With r2SCAN+rVV10, we obtain for vacancy-compensated In-doped Pca2₁ Hf₀.₅Zr₀.₅O₂, In on 12.5% of cation sites and vacancies on 3.12% of O sites (stress-free, one quasi-random Hf14Zr14In4O62 cell) a mean static permittivity (at fixed strain) of 26.6, a static permittivity along the long axis a (at fixed strain) of 19.8, a static permittivity along b (at fixed strain) of 24.9 and a static permittivity along the polar axis c (at fixed strain) of 35.0.
Calculations on tetragonal (P42/nmc) ZrO₂:Yb with Yb at a cation-site fraction of 6.25% and compensating V_O at an O-site fraction of 1.56% (stress-free, one quasi-random Zr30Yb2O63 cell) with DFT-LDA (remark: the same calculation in r2SCAN+rVV10 missed its lab check) yield a mean static permittivity (at fixed strain) of 35.8, a lowest principal static permittivity (at fixed strain) of 22.9, a middle principal static permittivity (at fixed strain) of 41.2 and a highest principal static permittivity (at fixed strain) of 43.2.
Calculations on Er-substituted m-phase HfO₂ (P21/c) with an Er cation fraction of 18.8% and a compensating O-vacancy fraction of 4.69% (stress-free, one quasi-random Hf26Er6O61 cell) with DFT (PBEsol) yield a mean static permittivity (at fixed strain) of 17.4, a lowest principal static permittivity (at fixed strain) of 15.5, a middle principal static permittivity (at fixed strain) of 17.8 and a highest principal static permittivity (at fixed strain) of 18.9.
Calculations on ZrO₂ in the monoclinic P21/c structure, Sc content 6.25% of cation sites, oxygen-vacancy content 1.56% compensating and 1.56% uncompensated, per oxygen site (stress-free, one quasi-random Zr30Sc2O62 cell) with DFT-LDA (remark: not checked against measurements) yield a mean static permittivity (at fixed strain) of 19.2, a mean optical permittivity of 5.46, a lowest principal static permittivity (at fixed strain) of 16.1, a middle principal static permittivity (at fixed strain) of 20.0 and a highest principal static permittivity (at fixed strain) of 21.6.
Calculations on 6.25 cat% Y-doped t-ZrO₂ (P42/nmc) with charge-compensating vacancies on 1.56% of the oxygen sites and dopants filling, one after another, neighboring cation layers normal to the polar-phase b axis (stress-free, Zr30Y2O63 cell) with DFT-LDA (remark: the same calculation in r2SCAN+rVV10 missed its lab check) yield a mean static permittivity (at fixed strain) of 36.8, a lowest principal static permittivity (at fixed strain) of 22.9, a middle principal static permittivity (at fixed strain) of 43.1 and a highest principal static permittivity (at fixed strain) of 44.5.
With r2SCAN+rVV10 with PBEsol's Born charges and ε∞, we obtain for rutile TiO₂ with 1 Ti replaced by Ba and 2 O by F in a supercell of 8 formula units (lowest arrangement found, stress-free, space group Imm2, the ideal rutile cell's axes a ≤ b, single domain at 0 K and fixed strain) (remark: this method missed its lab check; the rutile cell is partly reconstructed; undoped rutile TiO2 comes out much too soft) a mean static permittivity of 30.7, a static permittivity along a of 32.0, a static permittivity along b of 32.0 and a static permittivity along c of 28.3.
With HSE06 hybrid DFT, we obtain for t-phase HfO₂ (P42/nmc) doped with 6.25% Nb (cation-site basis) and 3.12% N (anion-site basis) (stress-free, one quasi-random Hf30Nb2O62N2 cell) (remark: the same calculation in r2SCAN+rVV10 missed its lab check; the tetragonal cell is distorted, and is tetragonal only on average; the cell is held, and may deform if free; functionals disagree widely) a mean static permittivity (at fixed strain) of 28.6, a lowest principal static permittivity (at fixed strain) of 17.4, a middle principal static permittivity (at fixed strain) of 26.6 and a highest principal static permittivity (at fixed strain) of 41.8.
Calculations on t-HfO₂ (space group P42/nmc) co-doped with 6.25% La and 3.12% Ce on cation sites plus 1.56% compensating V_O per O site (stress-free, one quasi-random Hf29La2CeO63 cell) with DFT-LDA (remark: the same calculation in r2SCAN+rVV10 missed its lab check; the tetragonal cell is distorted, and is tetragonal only on average) yield a mean static permittivity (at fixed strain) of 27.4, a lowest principal static permittivity (at fixed strain) of 24.5, a middle principal static permittivity (at fixed strain) of 27.2 and a highest principal static permittivity (at fixed strain) of 30.6.
Calculations on tetragonal (P42/nmc) Hf₀.₅Zr₀.₅O₂:Mg with Mg at a cation-site fraction of 6.25% and compensating V_O at an O-site fraction of 3.12% (clamped to the polar phase's (001) plane at -2% biaxial strain, in its own lowest orientation, one quasi-random Hf15Zr15Mg2O62 cell) with DFT (PBEsol) (remark: the same calculation in r2SCAN+rVV10 missed its lab check; the tetragonal cell is distorted, and is tetragonal only on average) yield a mean static permittivity (at fixed strain) of 38.6, a static permittivity normal to the film (at fixed strain, with its fourfold axis along the film's normal) of 21.5, a lowest principal static permittivity (at fixed strain) of 21.4, a middle principal static permittivity (at fixed strain) of 38.6 and a highest principal static permittivity (at fixed strain) of 55.8.
Calculations on polar orthorhombic (Pca21) ZrO2 with Ge on 6.25% of the cation sites (stress-free, one quasi-random Zr30Ge2O64 cell) with r2SCAN meta-GGA yield a mean static permittivity (at fixed strain) of 28.1, a static permittivity along the long axis a (at fixed strain) of 20.8, a static permittivity along b (at fixed strain) of 31.4 and a static permittivity along the polar axis c (at fixed strain) of 32.1.
With DFT (PBEsol), we obtain for t-phase (P42/nmc) HfO₂ containing 12.5 at.% Al on a cation basis and compensating V_O on 3.12% of the O sites, with Al successively filling adjacent cation planes parallel to (001) of the polar phase (stress-free, Hf28Al4O62 cell) (remark: the same calculation in r2SCAN+rVV10 missed its lab check; the tetragonal cell is distorted, and is tetragonal only on average) a mean static permittivity (at fixed strain) of 24.7, a lowest principal static permittivity (at fixed strain) of 17.4, a middle principal static permittivity (at fixed strain) of 25.6 and a highest principal static permittivity (at fixed strain) of 31.2.
Calculations on ZrO₂ in the polar orthorhombic Pca2_1 phase ((101) film at -2% biaxial strain) with DFT-LDA (remark: not checked against measurements) yield a mean static permittivity (at fixed strain) of 23.4, a static permittivity normal to the film (at fixed strain) of 23.9, a mean optical permittivity of 5.51, a static permittivity along the long axis a (at fixed strain) of 20.7, a static permittivity along b (at fixed strain) of 24.3 and a static permittivity along the polar axis c (at fixed strain) of 25.3.
With DFT-LDA, we obtain for a (110)-oriented TiO₂/GeO₂ superlattice in the rutile structure (2 and 1 cation planes in turn, stress-free, space group Cmmm, the ideal rutile cell's axes a ≤ b, single domain at 0 K and fixed strain) (remark: the same calculation in r2SCAN+rVV10 missed its lab check; undoped rutile TiO2 comes out much too soft) a mean static permittivity of 91.6, a static permittivity normal to the layers of 37.1, a static permittivity along a of 53.3, a static permittivity along b of 53.3 and a static permittivity along c of 168.
Calculations on tetragonal (P42/nmc) Hf₀.₂₅Zr₀.₇₅O₂:Ba with Ba at a cation-site fraction of 6.25% and compensating V_O at an O-site fraction of 3.12% (stress-free, one quasi-random Zr23Hf7Ba2O62 cell) with DFT-LDA (remark: the same calculation in r2SCAN+rVV10 missed its lab check; the tetragonal cell is distorted, and is tetragonal only on average; linear only in small fields) yield a mean static permittivity (at fixed strain) of 32.8, a lowest principal static permittivity (at fixed strain) of 28.4, a middle principal static permittivity (at fixed strain) of 31.6 and a highest principal static permittivity (at fixed strain) of 38.3.
Calculations on polar orthorhombic (Pca21) ZrO2 with Nd on 12.5% of the cation sites and compensating vacancies on 3.12% of the O sites (stress-free, one quasi-random Zr28Nd4O62 cell) with DFT (PBEsol) (remark: the polar phase is strongly distorted) yield a mean static permittivity (at fixed strain) of 32.6, a static permittivity along the long axis a (at fixed strain) of 24.5, a static permittivity along b (at fixed strain) of 33.0 and a static permittivity along the polar axis c (at fixed strain) of 40.2.
With DFT-LDA, we obtain for Al-substituted m-phase ZrO₂ (P21/c) with an Al cation fraction of 6.25% and a compensating O-vacancy fraction of 1.56% (stress-free, one quasi-random Zr30Al2O63 cell) a mean static permittivity (at fixed strain) of 18.9, a lowest principal static permittivity (at fixed strain) of 15.9, a middle principal static permittivity (at fixed strain) of 19.5 and a highest principal static permittivity (at fixed strain) of 21.3.
Calculations on vacancy-compensated Ni-doped Pca2₁ Hf₀.₅Zr₀.₅O₂, Ni on 9.38% of cation sites and vacancies on 4.69% of O sites (stress-free, one quasi-random Zr15Hf14Ni3O61 cell) with HSE06 hybrid DFT yield a mean static permittivity (at fixed strain) of 22.9, a static permittivity along the long axis a (at fixed strain) of 19.1, a static permittivity along b (at fixed strain) of 23.6 and a static permittivity along the polar axis c (at fixed strain) of 25.9.
With DFT (PBEsol), we obtain for vacancy-compensated Mg-doped Pca2₁ ZrO₂, Mg on 3.12% of cation sites and vacancies on 1.56% of O sites ((001) film at +2% biaxial strain, one quasi-random Zr31MgO63 cell) (remark: not checked against measurements) a mean static permittivity (at fixed strain) of 28.7, a static permittivity normal to the film (at fixed strain) of 30.0, a mean optical permittivity of 5.41, a static permittivity along the long axis a (at fixed strain) of 23.5, a static permittivity along b (at fixed strain) of 32.6 and a static permittivity along the polar axis c (at fixed strain) of 30.0.
Calculations on tetragonal (P42/nmc) HfO₂:Eu with Eu at a cation-site fraction of 12.5% and compensating V_O at an O-site fraction of 3.12% (stress-free, one quasi-random Hf28Eu4O62 cell) with r2SCAN meta-GGA (remark: the same calculation in r2SCAN+rVV10 missed its lab check; the tetragonal cell is distorted, and is tetragonal only on average) yield a mean static permittivity (at fixed strain) of 30.6, a lowest principal static permittivity (at fixed strain) of 27.8, a middle principal static permittivity (at fixed strain) of 28.8 and a highest principal static permittivity (at fixed strain) of 35.3.
Calculations on tin-doped Hf₀.₅Zr₀.₅O₂, monoclinic P21/c polymorph, 6.25% cation-site doping (clamped to the polar phase's (111) plane at 0% biaxial strain, in its own lowest orientation, one quasi-random Hf15Zr15Sn2O64 cell) with DFT (PBEsol) (remark: not checked against measurements; the monoclinic phase is strongly distorted) yield a mean static permittivity (at fixed strain) of 25.1, a static permittivity normal to the film (at fixed strain, with its long axis at about 55° to the film's normal, its twofold axis at about 55° to the film's normal and the normal within its acute angle) of 21.8, a mean optical permittivity of 5.10, a lowest principal static permittivity (at fixed strain) of 16.6, a middle principal static permittivity (at fixed strain) of 23.7 and a highest principal static permittivity (at fixed strain) of 34.9.
With DFT-LDA, we obtain for the polar Pca2₁ phase of HfO₂ with 3.12 cat.% Sn (stress-free, one quasi-random Hf31SnO64 cell) a mean static permittivity (at fixed strain) of 21.0, a static permittivity along the long axis a (at fixed strain) of 18.9, a static permittivity along b (at fixed strain) of 23.2 and a static permittivity along the polar axis c (at fixed strain) of 21.0.
Calculations on polar orthorhombic (Pca21) ZrO2 with Gd on 6.25% of the cation sites and compensating vacancies on 1.56% of the O sites ((001) film at -1% biaxial strain, one quasi-random Zr30Gd2O63 cell) with DFT-LDA (remark: not checked against measurements) yield a mean static permittivity (at fixed strain) of 39.2, a static permittivity normal to the film (at fixed strain) of 67.2, a mean optical permittivity of 5.41, a static permittivity along the long axis a (at fixed strain) of 21.1, a static permittivity along b (at fixed strain) of 29.2 and a static permittivity along the polar axis c (at fixed strain) of 67.2.
With DFT-LDA, we obtain for perovskite CaTiO3 ((001) film at -3% biaxial strain, space group Pm, pseudocubic axes a ≤ b, single domain at 0 K and fixed strain) (remark: the same calculation in r2SCAN+rVV10 missed its lab check; the cell is polar, so this may be a frozen ferroelectric's response; r2SCAN+rVV10 overestimates undoped CaTiO3's permittivity) a mean static permittivity of 51.9, a static permittivity normal to the film of 54.1, a static permittivity along a of 49.1, a static permittivity along b of 52.4 and a static permittivity along c of 54.1.
Calculations on tetragonal (P42/nmc) ZrO2 with Sr on 3.12% of the cation sites and compensating vacancies on 1.56% of the O sites (clamped to the polar phase's (111) plane at +3% biaxial strain, in its own lowest orientation, one quasi-random Zr31SrO63 cell) with r2SCAN meta-GGA (remark: the same calculation in r2SCAN+rVV10 missed its lab check; the tetragonal cell is distorted, and is tetragonal only on average) yield a mean static permittivity (at fixed strain) of 27.2, a static permittivity normal to the film (at fixed strain, with its fourfold axis at about 55° to the film's normal) of 26.3, a lowest principal static permittivity (at fixed strain) of 20.6, a middle principal static permittivity (at fixed strain) of 27.4 and a highest principal static permittivity (at fixed strain) of 33.8.